DFT results

1. Cd2AsCl (#156), (11-20) slab, 6.7 Å slab: DFT (PBEsol) surface energy γ 0.20 J/m²
2. MgBi2O6 (P42/mnm), (100) surface, 4.9 Å film: DFT-LDA (remark: doubtful: it includes the strain energy of another functional's geometry) surface energy γ 1.31 J/m²